We ran RPBE//rev-vdW-DF2 on the reaction MoOCl3* → MoOCl2* + Cl* on Mo(110) (remark: it probably has a faster way to split) and found that its activation barrier from the adsorbed reactant is 0.17 eV and its energy of the transition state relative to the gas-phase reactant is -3.01 eV.

We ran CCSD(T)//ωB97X-D3(BJ) on the gas-phase dissociative ionization e⁻ + SiMe(vinyl) → SiMe⁺ + C2H3 + 2 e⁻ (remark: not checked against measurements) and found that its thermochemical threshold energy at 0 K is 10.64 eV.

We ran PBEsol ΔSCF on r²SCAN+rVV10 geometries on a Br atom (bonded to Hf, and to 2 Cu of the surface; one of 2 alike) of intact adsorbed HfBr4 on adsorbate-free Cu (111) facet (at a coverage of 1.14/nm²) (remark: its lab check passed, but had no case like this) and found that its core-level Br 3d5/2 binding energy (from the Fermi level, calibrated to one measured line) is 69.05 eV.

When gas-phase negative ion formation via e⁻ + ZrH₄ → ZrH₃ + H⁻ is calculated with ωB97M-V//ωB97X-D3(BJ) (remark: not checked against measurements), the thermochemical threshold energy at 0 K is 2.31 eV.

When SiMe4 adsorbed on hydroxylated hexagonal La2O3(0001), with 10.0 OH per nm² (0.83 intact molecules per nm²) is calculated with r²SCAN+rVV10 (remark: one of several forms of this termination; the surface is metastable, as it has a lower form), the shortest nonbonded distance from adsorbate H to surface La is 3.09 Å.

We ran DFT-HSE06 on a substitutional Bi impurity at the Ga site in beta-Ga₂O₃ (most stable geometry for each charge state) (remark: the supercell may bias an open shell's anisotropy; not checked against measurements) and found that its slope of the formation energy with tensile biaxial strain in the (001) plane (charge +1, Fermi level at the valence band top) is -230 meV/% and its slope of the formation energy with tensile strain under uniaxial stress along [100] (charge +1, Fermi level at the valence band top) is -41 meV/%.

We ran DFT-r2SCAN on an O atom (bonded to 1 In and 2 Zn; 3.35 Å from the defect) at an O vacancy (charge +2; the missing O was bonded to 1 In, 1 Ga and 1 Zn; nearest metals In at 2.3 Å, Zn at 2.5 Å, Ga at 2.7 Å, In at 3.4 Å and In at 3.5 Å) in amorphous In-Ga-Zn oxide (In:Ga:Zn = 1:1:4) (remark: not checked against measurements; a learned potential made the glass; without the cell's charged background, about 0.2 eV higher per unit of positive charge; with the core hole its sign may differ) and found that its initial-state O 1s binding-energy shift (relative to its element's mean in the defect-free film) is -0.05 eV and its initial-state O 1s binding-energy shift (relative to the same atom without the defect) is 0.06 eV.

We ran r²SCAN on HSE06 geometries on a substitutional Li impurity at the Hf site in monoclinic HfO₂ (charge -2, spin 1/2, about C1 symmetry, nucleus: Hf with 7 O at 2.04 to 2.22 Å, 2.21 Å from the atom with the most spin) (remark: this charge is never the stable one) and found that its net spin on the atom (in its Voronoi cell) is -0.012 electrons.

When gaseous Rh(N2) (name: (dinitrogen)rhodium) is calculated with ωB97M-V//ωB97X-D3(BJ), the Rh 4d share of the extra electron's orbital in the relaxed anion is 99 % and the root-mean-square radius of the extra electron's orbital in the relaxed anion is 1.0 Å.

When the reaction Si2H6(g) → Si2H5* + H* (dissociative adsorption) at the two atoms of one dimer (bare Si and bare Si) on clean Si(001)-(2×1) surface with one Ge substituted just below the reaction site (surface cell area 2.36 nm²) is calculated with r²SCAN+rVV10, the zero-point correction to the activation barrier (from the adsorbed state) is -0.02 eV, the zero-point correction to the transition-state energy (relative to the separated reactants) is 0.00 eV, the zero-point correction to the adsorption energy before reaction is 0.02 eV and the zero-point correction to the reaction energy (from the separated reactants to the product) is 0.04 eV.

We ran PBE0-D3(BJ)//ωB97X-D3(BJ) on the gas-phase ion-pair formation e⁻ + GaMe2(NHtBu) → GaMe2⁻ + NHtBu⁺ (rearranged) + e⁻ (remark: not checked against measurements) and found that its thermochemical threshold energy at 0 K is 7.60 eV.

When Cu2As (space group P4/nmm) is calculated with LAK (remark: not checked against measurements), the product ρλ of resistivity and mean free path (constant mean free path, along a) is 9.42 ×10⁻¹⁶ Ω m², the product ρλ of resistivity and mean free path (constant mean free path, along c) is 13.8 ×10⁻¹⁶ Ω m² and the product ρλ of resistivity and mean free path (constant mean free path, averaged over directions) is 10.5 ×10⁻¹⁶ Ω m².